DFT results

Calculations on a surface Cu atom (bonded to H and 9 Cu, and to Si of the adsorbate; 0.1 Å above the adsorbate-free surface's top heavy atom; one of 2 alike) beside intact adsorbed SiH3Cl on bare Cu(111) slab (adsorbed at an areal density of 1.14/nm²) with r2SCAN+rVV10 (remark: at best metastable, as a reacted form is lower) yield a bond length Cu-H of 1.61 Å, a shortest bond length Cu-Cu of 2.49 Å, a longest bond length Cu-Cu of 2.60 Å and a bond length Cu-Si (to the adsorbate) of 2.30 Å.